{"compound": "Ga2Sc3N5", "space_group": "#12", "system": "(001)-plane biaxial strain: -1.5%", "method": "MACE-MPA-0+D3(BJ) (machine-learned potential)", "average volume per atom [Å^3/atom]": 10.3}
{"compound": "Si", "space_group": "C2/m", "method": "GFN1-xTB (tight binding)", "lowest Γ-point phonon frequency excluding acoustic modes (imaginary reported as negative) [1/cm]": 88.74}
{"compound": "ZrHf3O8", "space_group": "#123", "method": "r2SCAN", "average volume per atom [Å^3/atom]": 10.8}
{"compound": "Cu6SeS5", "space_group": "#156", "method": "PBE", "average volume per atom [Å^3/atom]": 17.7}